## Ga$_{3}$Mn$_{2}$ in P4/m, no. 83, (110)-oriented surface, 8.5 Å thin film
HSE06 results
work function: 4.01 eV

## NbO$_{8}$Ti$_{2}$V in Imm2, no. 44
HSE06 results
largest spin moment on one atom: 1.623 μB

## In3Al2Sb5 in I-4m2, neutral Sb vacancy (next to 2 Al and 2 In), 30-atom cell, from the pure elements
r2SCAN results
formation energy: 3.10 eV

## Al$_{2}$Hf$_{5}$N$_{3}$ in R$\bar{3}$m, no. 166, neutral carbon interstitial defect (C$_\text{i}$), 40-atom supercell
r2SCAN results
largest shift of a host atom: 0.162 Å

## Pd$_{5}$SSc in P4/mmm, no. 123, neutral scandium monovacancy (V$_\text{Sc}$), 28-atom supercell
r2SCAN results
density of states within about 0.4 eV of the Fermi level: 0.418 states/eV per atom

## Ge$_{2}$Ni$_{5}$ in Cccm, no. 66
PBEsol results
density of states within about 0.4 eV of the Fermi level: 0.711 states/eV per atom

## BaSr2Ca3 in P4/mmm, Y substituting for Sr, 1 in 8
HSE06 results
remark: doubtful: it includes the strain energy of another functional's geometry
substitution energy: 0.59 eV

## Rh5CuAl4 in P4/mmm
SevenNet-l3i5 (machine-learned potential) results
volume: 13.6 Å³/atom

## α-quartz GeO2 in P3121, Mn substituting for Ge, 1 in 9
r2SCAN+rVV10 results
substitution energy: 1.05 eV

## PtSeSn in Pca2$_{1}$, no. 29
PET-OMat-S (machine-learned potential) results
lowest optical phonon at the zone centre (negative if imaginary): 72.24 cm⁻¹

## Ta2VO6 in P42/mnm, Pt substituting for Ta, 1 in 8
HSE06 results
remark: not the ground state
substitution energy: 7.60 eV

## discandium trisulfide (Sc$_{2}$S$_{3}$) in Fddd, no. 70, vanadium on the scandium site (site 1 of 2), substitution level 1/16
r2SCAN results
net spin moment of the cell: 2 μB
largest spin moment on one atom: 1.784 μB

## Ni$_{2}$Se$_{3}$Te, 2D slab
PBEsol results
work function: 4.71 eV

## RuSn$_{2}$ in I4/mcm, no. 140, beryllium on the tin site (Be$_\text{Sn}$), substitution level 1/16
PET-OMat-S (machine-learned potential) results
substitution energy: 1.22 eV

## Au$_{2}$PdSb$_{2}$Sn$_{2}$ in C2/m, no. 12, (110)-oriented surface, 11.9 Å thin film
HSE06 results
work function: 4.47 eV

## MgY$_{2}$Zn$_{4}$ in C2/m, no. 12
r2SCAN+D3(BJ)-ATM results
formation energy: -0.37 eV/atom

## Nb$_{2}$PtTe$_{6}$ in C2/m, no. 12, 2D slab, thickness 1 layer
HSE06 results
computed band gap: 0.00 eV

## PdTa in P4/mmm, no. 123, (101)-oriented surface, 11.5 Å thin film
r2SCAN results
density of states within about 0.2 eV of the Fermi level: 0.956 states/eV per atom

## CuIn$_{2}$Pd$_{3}$ in P4/mmm, no. 123
BEEF-vdW results
remark: doubtful: it includes the strain energy of another functional's geometry
formation energy: -0.36 eV/atom

## Y2Au2Pb, (100) film, about 8 Å thick, with Cu for the outermost Au
PBEsol results
mean distance to the nearest neighbour: 2.798 Å
height between the outermost atoms: 6.094 Å
distance from a replaced site to the nearest atom of the rest of the film: 2.654 Å

## TiTa2Ru4Al in P4/mmm, (110) surface, 10.9 Å film
PET-MAD-S 1.6 (machine-learned potential) results
surface energy: 2.54 J/m2

## Ba$_{4}$MnO$_{8}$Ta in Cmmm, no. 65, neutral barium monovacancy (V$_\text{Ba}$) (site 1 of 2), pure-element reservoirs, 28-atom supercell
r2SCAN results
formation energy: 6.10 eV

## Zr2InN in Cmcm
PET-OMAD-S (machine-learned potential) results
formation energy: -1.21 eV/atom

## PSnSr$_{4}$ in P4/mmm, no. 123, (101)-oriented surface, 13.1 Å thin film
r2SCAN results
mean distance to the nearest neighbour: 3.246 Å
distance between the film's outermost nuclei: 11.38 Å
shortest distance between two atoms: 3.189 Å